First-principles data

N incorporated on the S sublattice (N_S) (site 3 of 9) in a sheet of Hf₃S₉TeZr₂ (substituted fraction x = 1/18) was studied in r²SCAN (remark: doubtful), where its WF equals 6.37 eV. Within PBEsol, the (11-20) surface of VFe4AlSi2 [R-3m] (5.9 Å film) is found to have a WF of 4.92 eV. The (0001) surface of MgAg4Al2 [R-3m] (20.8 Å film) was studied in r²SCAN, where its WF equals 3.89 eV. The (010) facet of CeRuSn [C2/m] (4.8 Å thick film) was studied in PBEsol, where its WF equals 4.01 eV. Within PBEsol, the (110) facet of PdRhYZn [F4̄3m] (11.4 Å thick film) is found to have a WF of 3.70 eV. Within WC, a slab cut parallel to the (100) plane of AgAsFLa (slab thickness of about 8 Å, indexed in the ordered cell, F atoms nearest the surface replaced with Br) is found to have a WF of 4.23 eV. The (100) facet of As₂BaNiTi [I4̄m2] (10.0 Å thick film) was studied in PBEsol (remark: doubtful), where its WF equals 3.82 eV. Within HSE12s, the (100) facet of CaNb₂O₆Sr [I4̄2m] (11.2 Å thick film) is found to have a WF of 2.47 eV. The (100) surface of HfRuPdGa [I-4m2] (10.5 Å film) was studied in r²SCAN, where its WF equals 4.20 eV. The (100) facet of IrSn₄ [P4/nbm] (6.3 Å thick film) was studied in HSEsol, where its WF equals 4.30 eV. The (101̄0) facet of NiSn [P6₃/mmc] (13.6 Å thick film) was studied in LDA, where its WF equals 4.43 eV. A slab cut parallel to the (100) plane of Ag₂BaGaGe (around 9 Å in thickness, indices relative to the ordered structure's axes) was studied in r²SCAN, where its WF equals 3.60 eV.